Calculated properties

SrH4N2 (space group I41/amd)
functional: SCAN
remark: doubtful: it includes the strain energy of another functional's geometry
ΔHf: -0.67 eV per atom
experiment: formation enthalpy = -83.2 kcal/mol, or -0.515 eV/atom (298 K)

orthorhombic BiCu₄Sn₃ (space group Pmm2)
functional: BEEF-vdW
ΔHf: 0.04 eV per atom

orthorhombic B₄Fe₅Ni₃ (space group Amm2)
functional: MACE-MPA-0 (machine-learned potential)
ΔHf: -0.26 eV per atom

tetragonal Au₂Cu₂Sn (space group P4/mbm)
functional: PET-OMat-S (machine-learned potential)
ΔHf: -0.04 eV per atom